DFT results

Within r2SCAN+rVV10, the (11-20) surface of CdHgTe2 (space group P3m1) (6.9 Å film) is found to have an E_vac − E_VBM of 5.53 eV. An isolated sheet of Ge1 S1 was studied in PBEsol (remark: doubtful), where its E_vac − E_VBM equals 6.53 eV. Within r2SCAN, the (010) Li1 Na1 Te1 surface (space group Pnma) (6.8 Å thick) is found to have an E_vac − E_VBM of 4.96 eV. Within vdW-DF2, a (100)-cut slab of In1 Se1 Tl1 (thickness ≈ 11 Å, indices referred to the ordered cell, K substituted for the outermost Tl) is found to have an E_vac − E_VBM of 2.19 eV. Within HSE06, the (100) Br3 Cs1 Cu1 surface (space group I4/mmm) (7.3 Å thick) is found to have an E_vac − E_VBM of 6.75 eV. A sheet of Sc2Sb2Se3Te3 was studied in PBEsol (remark: doubtful), where its E_vac − E_VBM equals 4.84 eV. Within N12-SX, the (100) Br1 O4 Rb1 surface (space group Pnma) (9.4 Å thick) is found to have an E_vac − E_VBM of 8.44 eV. A sheet of PbCN2 (space group Pnma) (1 layer) was studied in HSE06, where its E_vac − E_VBM equals 4.96 eV. Within HSE06, the (010) O3 Sn1 Ti1 surface (space group P21/m) (7.5 Å thick) is found to have an E_vac − E_VBM of 6.44 eV. the (11-20) Mg2 Pb1 S3 surface (space group P-3m1) (7.6 Å thick) was studied in PBEsol, where its E_vac − E_VBM equals 4.83 eV. Within PBEsol, the (100) Hg4 Se4 Te1 Zn1 surface (space group Imm2) (8.6 Å thick) is found to have an E_vac − E_VBM of 5.26 eV. Within r2SCAN+D3(BJ), the (110) surface of Sc2InAlN4 (space group P4mm) (4.5 Å film) is found to have an E_vac − E_VBM of 4.02 eV. Within PBEsol, the (100) ordered FrBr0.8I0.2 surface (space group Immm) (10.5 Å thick) is found to have an E_vac − E_VBM of 5.05 eV. Within rVV10, an isolated sheet of Cd1 Cl6 V2 (space group C2/m) (1 layer thick) (remark: not the ground state) is found to have an E_vac − E_VBM of 4.95 eV. Within TASK, the (100) Al1 B1 N2 surface (space group P-4m2) (12.6 Å thick) is found to have an E_vac − E_VBM of 5.51 eV. An isolated sheet of ordered GaSe0.5S0.5 (space group Cm) (1 layer thick) was studied in PBEsol+D3(BJ) (remark: doubtful), where its E_vac − E_VBM equals 5.92 eV. the (100) Al1 As1 Ga1 Sb1 surface (space group Pmm2) (10.5 Å thick) was studied in WC, where its E_vac − E_VBM equals 4.58 eV. A sheet of In2S3 (space group Pbam) (1 layer) was studied in r2SCAN+D3(BJ), where its E_vac − E_VBM equals 6.75 eV. Within r2SCAN+D3(BJ), an isolated sheet of ordered HfS1.4Se0.6 (space group Cm) (N = 2 layers) is found to have an E_vac − E_VBM of 6.27 eV. Within HISS, the (010) O4 Sr1 Te1 surface (space group P2/c) (12.1 Å thick) is found to have an E_vac − E_VBM of 7.32 eV. The (11-20) surface of SrPb2Te3 (space group P-3m1) (9.2 Å film) was studied in r2SCAN, where its E_vac − E_VBM equals 4.79 eV. An isolated sheet of Ge1 P1 (space group R3m) (N = 2 layers) was studied in HSE12, where its E_vac − E_VBM equals 5.76 eV. An isolated sheet of ordered Hf0.75Ti0.25Se2 (space group P2/m) (N = 2 layers) was studied in r2SCAN+D3(BJ), where its E_vac − E_VBM equals 5.72 eV. Within r2SCAN+rVV10, the (100) surface of FeBi2F8 (space group C2/m) (9.3 Å film) is found to have an E_vac − E_VBM of 2.92 eV.